Calculated properties

We ran r²SCAN+rVV10 on BaAgSb [R3m] and found that its mean Bader basin volume (Ba) is 29.1 Å³, its mean Bader basin volume (Ag) is 26.3 Å³ and its mean Bader basin volume (Sb) is 41.4 Å³.
We ran r²SCAN+rVV10 on C18H8BrClF2O3 [P-1] and found that its mean Bader basin volume (C) is 9.5 Å³, its mean Bader basin volume (H) is 6.5 Å³, its mean Bader basin volume (O) is 15.8 Å³, its mean Bader basin volume (Br) is 36.6 Å³, its mean Bader basin volume (Cl) is 27.7 Å³ and its mean Bader basin volume (F) is 16.3 Å³.